Calculated properties

HSE06+D3 predicts that a freestanding sheet of InSiTe$_{3}$ [P$\bar{3}$1m, #162] (1-layer) has a valence band maximum below the vacuum level of 5.68 eV. r2SCAN+SOC gives the InBiS$_{2}$(010) surface [C2/m, #12] (slab thickness = 7.4 Å) a valence band maximum below the vacuum level of 4.96 eV. vdW-DF-C09 gives the KTaO$_{3}$(11$\bar{2}$0) surface [R$\bar{3}$, #148] (slab thickness = 10.9 Å) a valence band maximum below the vacuum level of 6.22 eV. LDA gives the (100) surface of Pb2SeTe [Pmn21] (11.1 Å film) a valence band maximum below the vacuum level of 4.89 eV. r2SCAN gives the InRhO$_{3}$(100) surface [Pnma, #62] (slab thickness = 5.4 Å) a valence band maximum below the vacuum level of 5.47 eV. r2SCAN predicts that the Fr$_{2}$Zn$_{2}$Te$_{3}$(010) surface [C2/m, #12] (slab thickness = 8.9 Å) (remark: doubtful: the cells may differ in a second way, such as a distortion that only some of them made, so their differences needn't come from the stated change) has a valence band maximum below the vacuum level of 4.53 eV. HISS gives a neutral Br vacancy in a sheet of RhPoBr (36-atom cell) a valence band maximum below the vacuum level of 4.79 eV. r2SCAN gives the Hg$_{2}$Zn$_{3}$Se$_{4}$Te(010) surface [Imm2, #44] (slab thickness = 6.3 Å) a valence band maximum below the vacuum level of 5.02 eV. HSE06 predicts that the (010) surface of Cd2Hg2STe3 [Cm] (11.2 Å film) has a valence band maximum below the vacuum level of 5.68 eV. HSE03 gives the Cs$_{2}$CaCl$_{2}$I$_{2}$(100) surface [I4/mmm, #139] (slab thickness = 5.4 Å) a valence band maximum below the vacuum level of 6.21 eV. HSE06 gives the NaLi$_{4}$NBr$_{2}$(11$\bar{2}$0) surface [R$\bar{3}$m, #166] (slab thickness = 7.6 Å) a valence band maximum below the vacuum level of 4.05 eV. r2SCAN predicts that the (100) surface of Hg3Zn2Te5 [I-4m2] (6.7 Å film) has a valence band maximum below the vacuum level of 5.13 eV. r2SCAN+D3(BJ) predicts that a freestanding sheet of La$_{2}$PbI$_{2}$ [P$\bar{3}$m1, #164] (3 layers thick) has a valence band maximum below the vacuum level of 4.53 eV. HISS predicts that the (001) surface of Ba2PbF6 [Immm] (19.2 Å film) has a valence band maximum below the vacuum level of 6.57 eV. LDA predicts that a neutral vacant sulfur site (Va$_{S}$) (site 4 of 4) in a sheet of W$_{2}$MoS$_{4}$Te$_{2}$ (27 atoms per supercell) (remark: doubtful) has a valence band maximum below the vacuum level of 4.69 eV. r2SCAN+SOC gives the ordered In$_{0.2}$Al$_{0.8}$N(100) surface [I$\bar{4}$, #82] (slab thickness = 7.1 Å) a valence band maximum below the vacuum level of 5.94 eV. LDA gives a sheet of ThOHCl [R-3m] (3 layers) a valence band maximum below the vacuum level of 7.83 eV. HSE06 gives the Mg$_{2}$Sn$_{2}$GeO$_{8}$(100) surface [C2/m, #12] (slab thickness = 15.0 Å) a valence band maximum below the vacuum level of 7.26 eV. r2SCAN+D3(BJ)-ATM+SOC predicts that the Ba$_{2}$AuP(110) surface [Fm$\bar{3}$m, #225] (slab thickness = 13.8 Å) has a valence band maximum below the vacuum level of 2.99 eV. PBEsol gives the ordered Si$_{0.5}$Ge$_{0.5}$(001) surface [P4$_{1}$22, #91] (9.7-Å-thick slab passivated with hydrogen) a valence band maximum below the vacuum level of 4.87 eV. r2SCAN predicts that a (101) slab of tetragonal BeAg2I4 [I-42m] (11.2 Å slab) has a valence band maximum below the vacuum level of 6.32 eV. HSEsol predicts that a freestanding sheet of SnSSe [P2/m, #10] (1-layer) has a valence band maximum below the vacuum level of 6.77 eV. PBEsol predicts that the BaCrO$_{4}$(110) surface [I4$_{1}$/amd, #141] (slab thickness = 5.6 Å) has a valence band maximum below the vacuum level of 6.80 eV. PBEsol gives a (100) surface slab of InAl$_{2}$P$_{2}$As (≈8-Å-thick layer, indices in the ordered crystal's lattice basis) a valence band maximum below the vacuum level of 5.41 eV.